Computed values

At the HSE06-D3(BJ)//r²SCAN+rVV10 level, the reaction OH* + MeOH → OMe* + H2O (surface group's replacement) on anatase TiO2(001) with a terminal hydroxyl coverage of 4.7 OH/nm² (1.28 nm² supercell) (remark: not checked against measurements) shows an adsorption energy before reaction (negative if bound) of -0.81 eV, a reaction energy ΔE, separated reactants → separated products of -0.20 eV, a reaction energy ΔE, separated reactants → adsorbed products (before desorption) of -0.42 eV and an energy needed to release the adsorbed product into the gas phase of 0.22 eV.